First-principles data

Formula	Case	Theory	Remark	log10 of the ratio of the uptake rate on Mo(110) to that on Si3N4 at 150 °C	log10 of the ratio of the uptake rate on Mo(110) to that on Si3N4 at 250 °C	log10 of the ratio of the uptake rate on Mo(110) to that on Si3N4 at 350 °C
pristine Mo(110) compared with an amorphous Si3N4 surface carrying 4.3 NH2 and 4.3 NH groups per nm²	initial uptake of bis(ethylbenzene)molybdenum after the inhibitor aniline (100 Pa; a full layer wherever it stays), precursor at 10 Pa	transition-state theory on r²SCAN+rVV10 (no better than guessing on published processes)	this method missed its lab check on sticking probabilities; first steps on ideal surfaces, not a film's selectivity; one patch of a glass that a learned potential made; the slab has a lower form; this approach missed its lab check on selectivity; uptake on Mo(110) is rough; uptake on Si3N4 is rough	-7.2	-5.7	-4.6